Simulation summary

Formula & System & Theory & Remark & Result \\
\hline
baddeleyite-type HfO$_{2}$ & Nb-F pair (Nb$_{Hf}$–F$_{O}$), charge -1, spin 1/2, on the O site with 3 Hf at a mean 2.08 Å, about C1 symmetry, nucleus: Nb with 6 O at 2.10 to 2.28 Å and 1 F at 2.24 Å, part of the defect and with the most spin & DD-PBE0 on HSE06 geometries & transition-metal guests' couplings missed their lab check; this charge is never the stable one; much of the isotropic part may be the PAW potential's error; the PAW potential put a test molecule's isotropic part far off; the orbital term is left out, and may be large & ⁹³Nb Fermi contact hyperfine coupling a$_{iso}$ -386 MHz \\
TMS-functionalized α-cristobalite SiO$_{2}$(101) with 2.4 O-TMS and 2.4 OH per nm² & Cl atom (in Cl2Si; bonded to Si; one of 2 alike) of reacted SiCl2 (turned into CH3Cl2Si (with CH3 from the slab, on Si)), at a coverage of 0.61/nm² & r²SCAN ΔSCF on r²SCAN+rVV10 geometries & its lab check passed, but had no case like this; one of several forms of this termination; other products may be lower & Cl 2p3/2 core ionization energy (relative to the vacuum level of the surface with no adsorbate, calibrated using one experimental peak) 204.33 eV \\